DFT results

Si substituting for P in GaAlPAs [P3m1] (1 in 9) was studied in DFT (r2SCAN), where its cell length a equals 3.934 Å, its c equals 6.481 Å, its average distance from the dopant site to its 4 nearest neighbors equals 2.399 Å and its ΔV$_{atom}$/V$_{atom}$ equals 0.650 %.
BaAuSn [Imm2, No. 44] was studied in DFT (r2SCAN), where its cell length a equals 4.989 Å, its b equals 8.258 Å and its c equals 8.556 Å.
Within DFT (r2SCAN), CsAuClF$_{2}$ [C2/m, No. 12] is found to have a cell length a of 10.06 Å, a b of 6.579 Å, a c of 9.008 Å, a calculated density of 4.902 g/cm^3, an average nearest-neighbour interatomic distance of 2.269 Å and a lattice angle β of the conventional cell of 113.6 °.
Antimony replacing platinum (SbPt) in α-diplatinum silicide (12.5% Sb doping) was studied in DFT (r2SCAN), where its cell length a equals 3.954 Å, its c equals 6.292 Å, its average distance from the dopant site to its 10 nearest neighbors equals 2.818 Å and its ΔV$_{atom}$/V$_{atom}$ equals 6.142 %.
Within DFT (r2SCAN), ScNi2P2 [P-3m1] is found to have a cell length a of 3.705 Å and a c of 6.028 Å.
MnCoGa [I4mm, No. 107] was studied in DFT (PBEsol), where its cell length a equals 2.959 Å, its c equals 8.281 Å, its calculated density equals 8.410 g/cm^3, its average nearest-neighbour interatomic distance equals 2.477 Å and its shortest nearest-neighbor distance equals 2.471 Å.
Within DFT (r2SCAN), Ni substituting for Cu in BaCuSn [P63/mmc] (1 in 8) is found to have a cell length a of 4.498 Å, a c of 10.28 Å, an average distance from the dopant site to its 3 nearest neighbors of 2.529 Å and a ΔV$_{atom}$/V$_{atom}$ of -0.662 %.
Within DFT (r2SCAN), As substituting for P (next to 1 Ga and 3 In) in In5GaP6 [P2] (1 in 12) is found to have a cell length a of 5.849 Å, a b of 5.851 Å, a c of 9.235 Å, an average distance from the dopant site to its 4 nearest neighbors of 2.576 Å and a ΔV$_{atom}$/V$_{atom}$ of 0.863 %.
Within DFT (PBEsol), Cs substituting for K in K2AuMnBr6 [P-1] (1 in 6) is found to have a cell length a of 7.080 Å, a b of 7.080 Å, a c of 7.952 Å, an average distance from the dopant site to its 9 nearest neighbors of 3.671 Å and a ΔV$_{atom}$/V$_{atom}$ of 1.594 %.
Rhenium replacing tungsten (ReW) in wolframite-type zinc tungstate (sublattice concentration 1/4) was studied in hybrid DFT (HSE06), where its cell length a equals 4.697 Å, its b equals 5.752 Å, its c equals 4.897 Å, its average distance from the dopant site to its 6 nearest neighbors equals 1.927 Å and its ΔV$_{atom}$/V$_{atom}$ equals -0.160 %.
Nb$_{2}$Co$_{12}$P$_{7}$ [P$\bar{6}$, No. 174] was studied in DFT (PBEsol), where its cell length a equals 8.730 Å and its c equals 3.483 Å.
W$_{2}$Mo$_{3}$AlN$_{6}$ [P3m1, No. 156] was studied in DFT (r2SCAN), where its cell length a equals 2.958 Å and its c equals 18.23 Å.
Within DFT (r2SCAN), Ti$_{6}$SnPb [F4$_{1}$32, No. 210] is found to have a cell length a of 10.51 Å, a calculated density of 7.015 g/cm^3, an average nearest-neighbour interatomic distance of 2.707 Å and an average distance from Ti to its 14 nearest neighbors of 3.055 Å.
Within DFT (r2SCAN), MgZrPdIn [F$\bar{4}$3m, No. 216] is found to have a cell length a of 6.762 Å, a calculated density of 7.236 g/cm^3, an average nearest-neighbour interatomic distance of 2.928 Å and an average distance from Pd to its 8 nearest neighbors of 2.928 Å.
Within DFT (PBEsol), a (100) film of Ta2WMo6 (about 12 Å thick (on the ordered crystal's own axes)) is found to have a cell length a of 4.463 Å, a b of 5.245 Å, an average nearest-neighbour interatomic distance of 2.629 Å and a separation of the outermost nuclei along the surface normal of 11.02 Å.
Within DFT (r2SCAN), SrAlSi2 [P-3m1] is found to have a cell length a of 4.116 Å and a c of 12.47 Å.
Within DFT (r2SCAN), LiFeCl4 [I-4] is found to have a cell length a of 5.521 Å, a c of 10.38 Å, a calculated density of 2.148 g/cm^3, an average nearest-neighbour interatomic distance of 2.229 Å and a shortest nearest-neighbor distance of 2.201 Å.
Within DFT (r2SCAN), Nb$_{15}$ReRh$_{16}$ [I4/mmm, No. 139] is found to have a cell length a of 8.050 Å and a c of 15.38 Å.
Within hybrid DFT (HSE06), B substituting for Si (site 1 of 2) in two-layer pseudowollastonite (CaSiO3) [C2/c] (1 in 6) is found to have a cell length a of 11.94 Å, a b of 6.884 Å, a c of 10.28 Å, an average distance from the dopant site to its 4 nearest neighbors of 1.456 Å and a ΔV$_{atom}$/V$_{atom}$ of -1.818 %.
Hg substituting for Zn in HfTiZn2 [Fm-3m] (1 in 16) was studied in DFT (r2SCAN), where its cell length a equals 6.439 Å, its average distance from the dopant site to its 8 nearest neighbors equals 2.853 Å and its ΔV$_{atom}$/V$_{atom}$ equals 1.381 %.
Molybdenum replacing iron (MoFe) in ScMnFe$_{4}$ [F$\bar{4}$3m, No. 216] (6.25% Mo doping) was studied in DFT (r2SCAN) (remark: doubtful), where its cell length a equals 6.939 Å, its average distance from the dopant site to its 6 nearest neighbors equals 2.473 Å and its ΔV$_{atom}$/V$_{atom}$ equals -0.564 %.
Carbon replacing nitrogen (CN) (site 4 of 4) in ordered In$_{0.75}$Al$_{0.25}$N [Pc, No. 7] (sublattice concentration 1/16) was studied in DFT (r2SCAN), where its cell length a equals 5.577 Å, its b equals 6.930 Å, its c equals 5.879 Å, its average distance from the dopant site to its 4 nearest neighbors equals 2.162 Å and its ΔV$_{atom}$/V$_{atom}$ equals 0.595 %.
Within DFT (PBEsol), Ba2CoN2 [C2/m] is found to have a cell length a of 11.58 Å, a b of 5.597 Å, a c of 7.599 Å, a calculated density of 6.184 g/cm^3, an average nearest-neighbour interatomic distance of 2.131 Å and a lattice angle β of the conventional cell of 128.0 °.
Within DFT (r2SCAN), Ba$_{2}$As [Fm$\bar{3}$m, No. 225] is found to have a cell length a of 7.848 Å.